{"compound": "Cd7SSe2Te4", "space_group": "Cm", "system": "In-for-Cd substitution (In_Cd) (site 4 of 7), 1 in every 14 substituted", "method": "GGA-PBEsol", "computed E_LUMO − E_HOMO [eV]": 0.000}
{"compound": "SrCo2N2", "space_group": "I4/mcm", "system": "neutral Co vacancy, 30-atom cell", "method": "r²SCAN", "computed E_LUMO − E_HOMO [eV]": 0.000}
{"compound": "Al2NP", "space_group": "Cm", "system": "Ge substituting for P (site 1 of 2), 1 in 8", "method": "r2SCAN+rVV10", "computed E_LUMO − E_HOMO [eV]": 0.000}
{"compound": "AgAlSe2", "space_group": "P-4m2", "system": "Sn substituting for Al, 1 in 8", "method": "DD-r2SCANH", "computed E_LUMO − E_HOMO [eV]": 0.764, "net magnetic moment of the simulation cell (spin only) [μ_B]": 1, "maximum site-projected spin moment [μ_B]": 0.156}
{"compound": "HfZrTi2Se8", "system": "Br substituting for Se (next to 2 Ti and 1 Zr) in a sheet, 1 in 32", "method": "GAM", "computed E_LUMO − E_HOMO [eV]": 0.000}
{"compound": "NbVO4", "space_group": "Pmma", "system": "Hf-for-Nb substitution (Hf_Nb), 1 in every 4 substituted", "method": "HSE", "computed E_LUMO − E_HOMO [eV]": 1.201, "net magnetic moment of the simulation cell (spin only) [μ_B]": 7, "maximum site-projected spin moment [μ_B]": 1.778}
{"compound": "AuSr8As5", "space_group": "I-4", "system": "La-for-Sr substitution (La_Sr) (site 2 of 2), 1 in every 16 substituted", "method": "r2SCAN0", "computed E_LUMO − E_HOMO [eV]": 1.048, "net magnetic moment of the simulation cell (spin only) [μ_B]": 1}
{"compound": "RaB2PbO6", "space_group": "R-3", "method": "GGA-PBEsol", "computed E_LUMO − E_HOMO [eV]": 1.928}